Computed values

Calculations on the (10-10) surface of wurtzite InAs [P63mc] (14.9 Å film) with PBE0+D3(BJ) yield an IP of 5.55 eV. Experimentally, InAs (F-43m) has an ionisation energy of 5.42 eV.
Calculations on orthorhombic ordered Ga0.5Al0.5As (1 0 0) [Pmn2_1] (8.0 Å film) with PBEsol yield an IP of 5.19 eV.
With PBEsol, we obtain for trigonal Si3CGe2 (11-20) [P3m1] (3.6 Å film) an IP of 4.94 eV.
With r2SCAN, we obtain for trigonal In2AlAsSb2 (11-20) [P3m1] (9.0 Å film) an IP of 5.02 eV.
With PBE, we obtain for monoclinic Ge2Si (1 0 0) [C2/m] (12.0 Å film, hydrogen-capped) an IP of 4.43 eV.
With HSE06@PBE, we obtain for monoclinic ordered Hf0.5Zr0.5O2 (0 1 0) [Pc] (5.0 Å film) an IP of 8.40 eV.
Calculations on an isolated sheet of hexagonal MoSSe [P6_3mc] (3 layers) with PBE+D3(BJ) (remark: doubtful) yield an IP of 3.83 eV.
With PBE, we obtain for trigonal ordered Mg0.5Cd0.5Se (11-20) [P3m1] (6.5 Å film) an IP of 5.97 eV.
Calculations on niobium substituting for tungsten (NbW) in a sheet of Cu2WP2Cl2 (1 in 4) with PBE (remark: doubtful) yield an IP of 4.52 eV.
With HSE06@PBE, we obtain for a sheet of AlB3N2P2 [Cm] (1 layer) an IP of 5.94 eV.
With r2SCAN+rVV10, we obtain for 3C-AlN (1 1 0) (9.3 Å film) an IP of 5.86 eV. When AlN (P63mc) is measured, the ionisation energy is 9.5 eV (air-exposed epitaxial film, unchanged after sputter and anneal, synchrotron ARUPS).
Calculations on tetragonal ordered In0.4Al0.6As (1 0 0) [I-4m2] (8.3 Å film) with PBE yield an IP of 5.00 eV.